1. Rb4KF6 (R-3c): DFT (r2SCAN) density of electronic states at εF 1.07 per eV per atom